Simulation summary

CCHCHCHCO on Rh(100) was studied in rev-vdW-DF2, where its nearest-neighbour C_ads–Rh_surf distance equals 1.97 Å, its nearest-neighbour O_ads–Rh_surf distance equals 2.22 Å, its longest C-C bond length in the adsorbate equals 1.47 Å, its r_max(C–H), adsorbate-internal bonds equals 1.10 Å and its C-O bond length of the adsorbed species equals 1.32 Å.